DFT results

formula, symmetry, case, theory, remark, surface energy σ [J m⁻²], experiment
NiAs-type CrTe, P63/mmc, "(10-10) surface, 7.0 Å film", revPBE, doubtful: it includes the strain energy of another functional's geometry, 0.2, -
L12 Pd3Ti, -, "(111) surface plane, 6.7 Å film", DFT-PBEsol, -, 2.0, -
ordered LiAgCl1.5Br0.5, R3m, "(11-20) surface plane, 3.8 Å film", PET-OMat-S (machine-learned potential), -, 0.0, -
SnGe2SSe2, P3m1, "(11-20) surface, 7.9 Å film", WC, doubtful: it includes the strain energy of another functional's geometry, 0.3, -
Co2GaSn intermetallic, P4/mmm, "(110) surface plane, 8.6 Å film", DFT-PBE, -, 0.8, -
tantalum tungsten oxide (TaWO4), Cmmm, "(100) surface plane, 3.5 Å film", PET-MAD-S 1.6 (machine-learned potential), -, 1.5, -
ThTl3 intermetallic, Pm-3m, "(111) surface plane, 11.0 Å film", DFT-PBEsol, -, 0.8, -
cesium iodide (CsI3), Pnma, "(001) surface plane, 10.1 Å film", DFT-r2SCAN, -, 0.1, -
molybdenum niobium arsenide (MoNbAs2), P-3m1, "(10-10) surface plane, 5.8 Å film", PET-MAD-S 1.6 (machine-learned potential), -, 1.2, -
ordered PbS0.5Se0.5, R-3m, "(11-20) surface plane, 8.6 Å film", DFT (LDA), doubtful: it includes the strain energy of another functional's geometry, 0.4, -
rock-salt SnSe, Fm-3m, "(001) surface, 12.0 Å film", MACE-MPA-0 (machine-learned potential), -, 0.1, -
4H-Ag, -, "(0001) surface plane, 7.0 Å film", RPBE, doubtful: it includes the strain energy of another functional's geometry, 0.6, Ag (Fm-3m): mean surface energy = 1.14 J/m²
MnFe2 intermetallic, Cmmm, "(010) surface plane, 4.0 Å film", DFT-PBE, doubtful, 2.4, -
GaAlP2, Pmn21, "(100) surface, 5.8 Å film", MACE-MPA-0+D3(BJ) (machine-learned potential), -, 1.0, -
rock-salt KCl, -, "(001) surface plane, 9.4 Å film", WC, doubtful: it includes the strain energy of another functional's geometry, 0.1, "surface energy = 0.11 J/m² ((001) face, extrapolated to 0 K, cleavage or contact angle)"
GaAlN2, P3m1, "(11-20) surface, 7.9 Å film", r²SCAN+D3(BJ), doubtful: it includes the strain energy of another functional's geometry, 2.4, -
ordered Mg0.5Zn0.5O, Cm, "(010) surface plane, 4.9 Å film", DFT-PBEsol, -, 1.3, -
silver oxide (Ag3O4), P21/c, "(010) surface plane, 4.6 Å film", MACE-MPA-0 (machine-learned potential), -, 0.7, -
CsCl-type AlNi, -, "(110) surface plane, 6.1 Å film", DFT-PBE, doubtful: it includes the strain energy of another functional's geometry, 1.5, -
Ti5NbN6, C2/m, "(100) surface, 12.7 Å film", DFT-PBEsol, -, 1.5, -
TaNbCN, Cm, "(010) surface, 7.5 Å film", DFT-PBE, -, 2.7, -
BeTe, F-43m, "(110) surface, 17.8 Å film", DFT-PBE, doubtful: it includes the strain energy of another functional's geometry, 0.4, -
zinc-blende InP, F-43m, "(110) surface plane, 16.9 Å film", DFT-PBEsol, doubtful: it includes the strain energy of another functional's geometry, 0.7, "surface energy = 0.86 J/m² (single crystal, (110) face, indentation bend fracture)"
3R-CaSi2, -, "(11-20) surface plane, 3.8 Å film", DFT-PBEsol, -, 1.0, -